Computed values

MgAu₂F₈ (space group No. 82) by r2SCAN + spin-orbit coupling -> VB spin splitting 18 meV, valence-band spin-splitting coefficient α 0.12 eV Å, spin splitting of the conduction band 0.00 meV
Ca₄RhBi (space group No. 15) by r2SCAN meta-GGA -> total magnetic moment per atom 0.03 μ_B/atom
Sr₅YS₆ (space group No. 12) by r2SCAN+rVV10 -> stiffness coefficient c44 52.2 GPa, stiffness coefficient c55 51.9 GPa, stiffness coefficient c66 40.9 GPa, stiffness coefficient c15 -15.5 GPa, stiffness coefficient c25 16.4 GPa, stiffness coefficient c35 0.2 GPa
Ca3Co2Si4O14 (space group C2/c) by r2SCAN+U -> E above hull 41 meV/atom, calculated density 3.55 g/cc
scheelite-type silver(I) periodate by r2SCAN meta-GGA -> n(Ag 4d) per atom summed over filled states 9.9, occupied Ag 4d band centre relative to the VBM -0.84 eV, n(I 5p) per atom summed over filled states 1.6, occupied I 5p band centre relative to the VBM -6.35 eV, n(O 2p) per atom summed over filled states 4.9, occupied O 2p band centre relative to the VBM -3.32 eV
SrLa3Al2 (space group Pmc21) by r2SCAN meta-GGA -> nearest-neighbour La–Al distance 3.17 Å, nearest-neighbour Sr–Al distance 3.46 Å
MgCoGe2 (space group Cmcm) by r2SCAN meta-GGA -> stiffness coefficient c44 56.6 GPa, stiffness coefficient c55 95.0 GPa, stiffness coefficient c66 58.7 GPa
Ce₂NiBi₄ (space group No. 115) by r2SCAN+rVV10 -> Fermi-level density of states g(E_F) in the presence of SOC 0.53 per eV per atom
stannite Ag₂CdSnS₄ by r2SCAN+rVV10 shifted to the HSE06 gap -> n_o(589 nm) 2.59, RI at 589 nm (along c) 2.86
C4H12N2NiO6S2 (space group P21/c) by r2SCAN+rVV10 -> stiffness coefficient c11 49.8 GPa, stiffness coefficient c12 14.6 GPa, stiffness coefficient c13 13.3 GPa, stiffness coefficient c22 28.1 GPa, stiffness coefficient c23 21.1 GPa, stiffness coefficient c33 45.0 GPa
La₅Ru₂Pd (space group No. 140) by r2SCAN meta-GGA -> imaginary part of the dielectric constant due to interband transitions at 3 eV 15, imaginary part of the dielectric constant due to interband transitions at 5 eV 6.3
Fr4CrTe4 (space group I-42m) by r2SCAN+rVV10 -> mean Cr spin moment together with the spin it induces in its surroundings 2 μ_B
NaTl₂PuI₆ (space group No. 146) by r2SCAN+U -> total magnetic moment per atom 0.50 μ_B/atom
SrAg₆Au₆ (space group No. 71) by r2SCAN meta-GGA -> EFG tensor eigenvalue V_zz for Sr 1.12 ×10²¹ V/m², EFG asymmetry (Sr) 0.30, absolute value of eQV_zz/h at the strontium nucleus 8.27 MHz, highest NQR transition frequency for Sr 1.37 MHz
Ba₂EuPuO₆ (space group No. 14) by r2SCAN+U -> unsigned on-site spin magnetic moment (Eu, w/ SOC) 5.91 μ_B, unsigned on-site spin magnetic moment (Pu, w/ SOC) 2.60 μ_B
BaLaAgSe₃ (space group No. 62) by r2SCAN+rVV10 shifted to the HSE06 gap -> refractive index along the a axis at 589 nm 2.91, n (E ∥ b, λ = 589 nm) 2.89, RI at 589 nm (along c) 2.92
Cu₅FeS₄ (space group No. 6) by r2SCAN meta-GGA -> Fermi-level density of states 0.090 per eV per atom
Sr₆AgIn₅ (space group No. 65) by r2SCAN meta-GGA -> bare intraband plasma frequency ħω_p 4.11 eV, minimum unscreened plasma energy over polarizations 3.99 eV, lowest plasmon excitation energy 9.99 eV, −ε_1/ε_2 at 633 nm 0.56, solar absorptance of an opaque sample 35 %, T_lum (film thickness 10 nm) 37 %
RhRuS₄ (space group No. 14) by r2SCAN meta-GGA -> volume per atom 15.2 Å^3/atom
RbCeHgTe3 (space group Cmcm) by r2SCAN+rVV10 -> average QTAIM atomic volume of Rb 29.3 Å3, average QTAIM atomic volume of Ce 22.5 Å3, average QTAIM atomic volume of Hg 27.3 Å3, average QTAIM atomic volume of Te 46.6 Å3
Rb₂SbO(OH)₅ (space group No. 2) by r2SCAN meta-GGA -> E above hull 0.0 meV/atom, cohesive energy of the solid 3.77 eV per atom, calculated density 3.94 g/cc, heat of formation with spin-orbit effects included -1.423 eV per atom
YbMgSn (space group P-62m) by r2SCAN meta-GGA -> n(Yb 5d) per atom summed over filled states 1.9, ytterbium 5d band centre (filled states only, Fermi level at zero) -3.31 eV, n(Yb 4f) per atom summed over filled states 13.8, ytterbium 4f band centre (filled states only, Fermi level at zero) -0.30 eV, n(Sn 5s) per atom summed over filled states 1.3, tin 5s band centre (filled states only, Fermi level at zero) -7.94 eV
Cs₂VAs₂ (space group No. 72) by r2SCAN+rVV10 -> average Cs Bader charge 0.73 e, average V Bader charge 1.14 e, average As Bader charge -1.30 e
Sr₂AuGe (space group No. 11) by r2SCAN meta-GGA -> volume per atom 29.5 Å^3/atom